DFT results

| formula | case | functional | Wiberg bond index of the In–P bond to the leaving group | intrinsic atomic orbital (IAO) charge on the In center [e] | leaving P atom charge (IAO) [e] |
|---|---|---|---|---|---|
| first transition state for acid hydrolysis with H3O⁺ of the In-P bond between InCl2(H2O) and PH2 in an InP cluster model, in water | 3 further explicit waters, etchant at 1 mol/L, hydrolysis; at this point: 2 H transfers | ωB97M-V/SMD//B3LYP-D4 | 0.75 | 1.16 | -0.01 |